Simulation summary

- gaseous GaBr3(PMe3): PBE0-D3(BJ) Ga-Br bond length (central atom to ligand) 2.316 Å, Ga-P bond length (central atom to ligand) 2.375 Å, q(Ga) of the central atom, IAO 0.41 e, Bader charge of the central Ga atom 1.35 e